Simulation summary

| compound | system | theory | remark | core-level Pd 3d5/2 binding energy (from the Fermi level, calibrated to one measured line) [eV] | core-level Pd 3d5/2 binding-energy shift (relative to the substrate's own line) [eV] |
|---|---|---|---|---|---|
| pristine Pd(111) | surface Pd atom (bonded to H and 9 Pd, and to Si of the adsorbate; 0.1 Å above the adsorbate-free surface's top heavy atom) beside reacted SiH2Cl2 (split into Cl2Si (on Pd) and 2 × H (on Pd)), coverage 0.95 per nm² | RPBE ΔSCF on r2SCAN+rVV10 geometries | its lab check passed, but had no case like this; other products may be lower | 336.01 | 0.93 |